compound & space group & method & net magnetic moment μ [μB/atom] \\
\hline
Ba4Ag3Si20 clathrate & - & r2SCAN meta-GGA & 0.00 \\
CaAcTl2 & Fm-3m, cubic & r2SCAN meta-GGA & 0.00 \\
PtCuBe3Zn & R3m, rhombohedral & r2SCAN meta-GGA & 0.00 \\
ordered LiCd0.75Zn0.25P & P-4m2, tetragonal & r2SCAN meta-GGA & 0.00 \\
Hg3Sb2O2F8 & P-1, triclinic & r2SCAN+rVV10 & 0.00 \\
GdAc4S5 & I4/m, tetragonal & r2SCAN+rVV10 & 0.71 \\
Ba3CuZnSb3 & P-6, hexagonal & r2SCAN meta-GGA & 0.00 \\
PdPt3 & P6_3/mmc, hexagonal & r2SCAN meta-GGA & 0.00 \\
GeSb2O6 & P312, trigonal & r2SCAN+rVV10 & 0.00 \\
RbLiO & Pnma, orthorhombic & r2SCAN meta-GGA & 0.00 \\
Zr2Be3Si & Pmmn, orthorhombic & r2SCAN meta-GGA & 0.00 \\
NaLi3Ba2As3 & P-62m, hexagonal & r2SCAN+rVV10 & 0.00 \\
Zr5SiSb3 & P6_3/mcm, hexagonal & r2SCAN meta-GGA & 0.00 \\
ordered Rb0.5Na0.5NbO3 & R3m, rhombohedral & r2SCAN+rVV10 & 0.00 \\
Ca2Cd2N & R-3m, rhombohedral & r2SCAN meta-GGA & 0.00 \\
HfN2 & I4/mcm, tetragonal & r2SCAN meta-GGA & 0.00 \\
SrMgZn4P4 & C2/m, monoclinic & DFT (PBEsol) & 0.00 \\
Ca3RhN3 & P6_3/m, hexagonal & DFT (PBEsol) & 0.00 \\
NaLaRhH6 & F-43m, cubic & r2SCAN+rVV10 & 0.00 \\
Ti3SnC2 & R3m, rhombohedral & r2SCAN meta-GGA & 0.00 \\
Ca3Au4P4 & P-3m1 & r2SCAN+rVV10 & 0.00 \\
YAlSi & Cmcm, orthorhombic & optB86b-vdW & 0.00 \\
V2BeC2 & P-3m1, trigonal & r2SCAN meta-GGA & 0.00 \\
RaBiO2Br & C2/m, monoclinic & r2SCAN+rVV10 & 0.00 \\